gaseous BeMe, name: methylberyllium
functional: ωB97M-V//ωB97X-D3(BJ)
Be 2s contribution to the hole orbital after ionisation without geometry relaxation: 67 %
C 2p contribution to the hole orbital after ionisation without geometry relaxation: 10 %
C 2s contribution to the hole orbital after ionisation without geometry relaxation: 5 %
fraction of the orbital vacated by vertical ionization not spanned by the occupied free-atom shells: 18 %
rms radius of the hole orbital for vertical ionization: 1.6 angstrom